Compound; Symmetry; Case; Theory; Remark; Result
pristine aluminum (111) substrate; -; "C atom (bonded to 3 H and C; one of 4 alike) of intact adsorbed Hf(NEtMe)4, coverage 0.69 per nm²"; r2SCAN+rVV10; -; "bond length C-H 1.09 Å; bond length C-C 1.52 Å; height above the adsorbate-free surface's top heavy atom 4.2 Å"
clean (101̄0) facet of AlN; -; ordered monolayer of the phosphonic acid C12H27O3P (R-PO(OH)2 → RPO3H* + H*, R = dodecyl, H* on a surface anion), 4.32 molecules per nm², 2 per cell; rev-vdW-DF2; "not checked against measurements; protons moved, so the layer isn't quite the equation's product; the molecules pull a cation off the surface, and may etch it"; "reaction energy per molecule (from the uncoated surface and the gas, negative if favourable) -6.49 eV; reaction energy per area (from the uncoated surface and the gas, negative if favourable) -28.0 eV/nm²"
Ga1 P1; -; Ruᵢ migration, path: the lowest for long-range travel, charge 0; DFT (r2SCAN); not checked against measurements; "migration barrier at a hydrostatic volume change of -1.5% 0.913 eV; migration barrier at a hydrostatic volume change of +1.5% 0.777 eV; migration barrier at -2% biaxial strain in the (001) plane in the most favourable orientation 0.938 eV; migration barrier at +2% biaxial strain in the (001) plane in the most favourable orientation 0.730 eV; migration barrier at -1% strain under uniaxial stress along [110] in the most favourable orientation 0.852 eV; migration barrier at +1% strain under uniaxial stress along [110] in the most favourable orientation 0.798 eV"
formation of SiH₃SiH₂* and H* from Si₂H₆* on the Ni/Si-terminated NiSi(111) slab with PF₃ preadsorbed at a surface density of 2.6 nm⁻²; -; 1.16 nm² cell; optB88-vdW//rev-vdW-DF2; not checked against measurements; reaction energy (each species adsorbed separately) -1.22 eV
β-Ga₂O₃; -; Br substituting for O (BrO), charge +1, on the O site with 3 Ga at 1.84 to 1.94 Å; DFT (r2SCAN); such values missed their lab check; initial-state O 1s binding-energy shift from the perfect crystal (one atom 3.2 Å from the defect's centre) 0.49 eV
O vacancy with added N near the amorphous HfO₂/amorphous In₂O₃ interface; -; 1.3 Å into the amorphous In2O3 from interface 1; hybrid DFT (HSE06); "one site in one model; shallow levels aren't counted; the passivant doesn't stay bonded at the defect; the defect moves or rebonds away from this site; includes a wider rearrangement of the stack; a more oxidized form may be more stable"; "stable charge with the Fermi level at the VBM of amorphous In2O3 5 e; stable charge with the Fermi level at the CBM of amorphous In2O3 4 e"
an O vacancy with added F near the interface of amorphous La2O3 on amorphous SiO2; -; 0.3 Å into the amorphous SiO2 from interface 1; DFT (r2SCAN); "one site in one model; not checked against measurements"; "binding energy (positive if bound) relative to a free F atom (charge +1 before and after) 7.08 eV; binding energy (positive if bound) relative to a free F atom (charge 0 before and after) 4.94 eV; binding energy (positive if bound) relative to a free F atom (Fermi level at the VBM of amorphous La2O3) 5.09 eV; binding energy (positive if bound) relative to a free F atom (Fermi level at mid-gap of amorphous La2O3) 6.81 eV"
alpha-quartz SiO₂; -; C–As complex (CO–AsSi), net spin 1 μB at charge 0 and 0 μB at charge -1; DD-r2SCAN; "it has rearranged away from the named sites; such values missed their lab check"; "emission width at 0 K (electron capture at charge 0) 0.64 eV; emission width at 0 K (hole capture at charge -1) 0.64 eV"
V_O + 2H defect close to the HfO₂/GaN(0001) interface; -; 0.8 Å into the amorphous HfO2 from interface 1, the Ga face, (0001), of GaN against HfO2; HISS; "one site in one model; includes a wider rearrangement of the stack; the same calculation in HSE06 missed its lab check"; transition level above valence band of GaN (+2/0) 2.96 eV
TiF₄* → TiF₃* + F* on Si-terminated C54-TiSi₂(111) with preadsorbed CH₃ at 8.8 nm⁻²; -; 1.36 nm² cell; r2SCAN+rVV10//rev-vdW-DF2; "the same calculation in rev-vdW-DF2 missed its lab check on clean surfaces' barriers; the surface itself rearranges; the layer rearranges into a higher form than its reference, and a lower one may exist; may include a further rebuilding of the surface; DFT didn't follow the whole path"; "activation barrier from the adsorbed reactant 1.13 eV; energy of the transition state relative to the gas-phase reactant 0.79 eV; energy of the transition state less that on the clean surface, both relative to the gas 0.91 eV"
ZrN; Fm-3m; Ga on Zr's site at the coherent twin boundary through the cations on (111); PBEsol on r2SCAN geometries; not checked against measurements; "segregation energy (on the site nearest the fault plane, negative if bound) 0.899 eV; segregation energy (on the lowest site near the fault, negative if bound) -0.076 eV"
product complex of the gas-phase abstraction Ir(Me-amd)(CO)2 + NH2 → Ir(CH3NC(CH3)NCH2)(CO)2 + NH3; -; "doublet; Me-amd: N,N'-dimethylacetamidinate"; ωB97X-D3(BJ); -; "C-H distance (bond that the reaction breaks) 2.54 Å; C-H Mayer bond order (bond that the reaction breaks) 0.00; N-H distance (bond that the reaction forms) 1.02 Å; N-H Mayer bond order (bond that the reaction forms) 0.96"
orthorhombic (Pca2_1) ZrO₂(001) ferroelectric capacitor with W(110) electrodes at zero bias; -; 8 cation planes thick, bcc W strained to fit the film, abrupt single-domain model, polarization counted from cubic fluorite, polarized from bottom to top, with one O moved from the film's outermost layer into the electrode at the bottom interface, one per 80 Å², neutral cell, planes counted from the interface that the polarization points away from; r2SCAN+rVV10; not checked against measurements; "density of states at the Fermi level in cation plane 1 0.099 per eV per cation; density of states at the Fermi level in cation plane 2 0.0061 per eV per cation; density of states at the Fermi level in cation plane 3 0.00027 per eV per cation; density of states at the Fermi level in cation plane 4 2.2e-05 per eV per cation; density of states at the Fermi level in cation plane 5 4.2e-05 per eV per cation; density of states at the Fermi level in cation plane 6 0.00053 per eV per cation"
F-covered monoclinic ZrO₂(1̄11), 18.0 F atoms/nm²; -; ligand transfer F* + SiHCl(CH3)2 → H* + SiFCl(CH3)2, which hands H to a top Zr atom (originally bonded to 5 F and 3 O), 1.33 nm² cell; HSE06-D3(BJ)//r2SCAN+rVV10; "r2SCAN+rVV10 missed its lab check on barriers; the starting site has a lower form; the surface is metastable, as it has a lower form"; "activation barrier (from the adsorbed state) 1.11 eV; transition-state energy (relative to the separated reactants) 0.35 eV; reverse barrier (from the adsorbed products) 0.35 eV"
germanium-silicon bond oxidation by an aqueous etchant of H₂O₂ plus NH₃ in the GeH(OH)₂-SiH₃ cluster used to model SiGe; -; 3 further explicit waters, etchant at 1 mol/L, its parts already together, multistep oxidation; ωB97M-V/SMD//B3LYP-D4; this method missed its lab check; "electronic energy of the reactant complex relative to the separated reactants -46.4 kJ/mol; electronic energy of the first transition state relative to the separated reactants (Si-O forms and H transfer) -12.7 kJ/mol; electronic energy of the intermediate relative to the separated reactants (with the bond whole) -37.5 kJ/mol; electronic energy of the second transition state relative to the separated reactants (Ge-O forms, Ge-Si breaks, O-O breaks and 2 H transfers) -13.1 kJ/mol; electronic energy of the product complex relative to the separated reactants -505.1 kJ/mol"
a layer of atomic F on the N-terminated ε-TaN(10-11) surface; -; 4.8 F atoms/nm²; r2SCAN+rVV10 on rescaled rev-vdW-DF2 geometries; the same calculation in rev-vdW-DF2 missed its lab check on pure metals; mean adsorption energy per F atom (F taken from gaseous HF minus ½ H2, negative if exothermic) -2.44 eV
a-In–Ga–Zn–O with cation ratio In:Ga:Zn = 5:1:3; -; O atom (bonded to 2 In, 1 Ga and 1 Zn at 2.01 to 2.15 Å), defect-free, quenched sample 6; r2SCAN with semicore states; "such values missed their lab check; a learned potential made the glass"; quadrupole coupling C_Q of ¹⁷O 2.09 MHz
one S atom on free-standing monolayer h-BN with a six-atom hole (one ring) whose 6 rim atoms each carry one H; -; -; rev-vdW-DF2 on r2SCAN+rVV10 geometries; "barely checked against measurements; a lower state that displaces an atom of the sheet isn't counted"; "binding energy (at its deepest site, against the free atom, positive if bound) 1.33 eV; energy relative to an adatom on the pristine sheet (at its deepest site) -0.36 eV"
bare Cu(100); -; Cl atom (bonded to 4 Cu of the surface) of reacted Si2Cl6 (split into Cl5Si2 (on Cu) and Cl (on Cu)), coverage 0.99 per nm²; RPBE ΔSCF on r2SCAN+rVV10 geometries; "not checked against measurements; other products may be lower"; core-level Cl 2p3/2 binding-energy shift (relative to Cl bonded to Si in gaseous Si2Cl6, after adding the adsorbate-free surface's work function) -3.25 eV
ferroelectric orthorhombic HfO₂; -; Mg–C complex (MgHf–CO), charge +1, spin 1/2, on the O site with 3 Hf at a mean 2.10 Å, about C1 symmetry, nucleus: O with 4 Hf at 2.09 to 2.29 Å, 2.59 Å from the atom with the most spin; DD-PBE0 on HSE06 geometries; the electron may be partly the host's own; "isotropic ¹⁷O hyperfine coupling a -9.13 MHz; axial ¹⁷O hyperfine coupling b (A∥ = a + 2b) -3.36 MHz; quadrupole coupling eQVzz/h of ¹⁷O -1.26 MHz; net spin on the atom (in its Voronoi cell) 0.025 electrons"
Ir; Fm3̄m; substitutional Sb (SbIr); PBEsol on r2SCAN geometries; not checked against measurements; solution energy (against bulk Sb) 1.14 eV
a-In–Ga–Zn–O with cation ratio In:Ga:Zn = 10:1:1; -; "O atom (bonded to 4 In; 3.57 Å from the defect) at an O vacancy holding one H (charge +1; as H on metal; the missing O was bonded to 4 In; nearest metals In at 2.0 Å, In at 2.5 Å, In at 2.6 Å, In at 3.4 Å and In at 4.2 Å)"; HSE06 on r2SCAN geometries; "such values missed their lab check; a learned potential made the glass"; quadrupole coupling C_Q of ¹⁷O -1.94 MHz
reaction Mo((CH3)3CN)2(N(CH3)2)2* → Mo((CH3)3CN)2(N(CH3)2)* + N(CH3)2* on Si-terminated tetragonal MoSi2(112) precovered with 4.8 H per nm²; -; 1.65 nm² cell; harmonic transition-state theory on rev-vdW-DF2; "this method missed its lab check on clean surfaces' barriers; may be too fast, as any rise to the separated fragments isn't counted"; "log10 of the forward rate constant in s⁻¹ (200 °C) 10.2; log10 of the forward rate constant in s⁻¹ (300 °C) 10.8; log10 of the forward rate constant in s⁻¹ (400 °C) 11.2; log10 of the reaction probability per collision from the gas (300 °C, if the layer doesn't block it) 0.0"
In/Y co-doped rocksalt AlN with 16.7% In and 16.7% Y on the cation sites; -; stress-free, one quasi-random Al32In8Y8N48 cell; HSE06 on r2SCAN+rVV10 geometries; the same calculation in r2SCAN+rVV10 missed its lab check; energy relative to the wurtzite phase 394.9 meV per formula unit